## TaNb4W (C2/m)
optB88-vdW results
remark: doubtful: it includes the strain energy of another functional's geometry
excess enthalpy over a mechanical mixture of C2/m Ta5W and C2/m Nb5W: 3.347 meV atom⁻¹